Simulation summary

## MoCuAl4 (space group P4/mmm, No. 123)
vdW-DF3-opt1 results
DOS near E_F (about ±0.2 eV): 0.463 states/eV per atom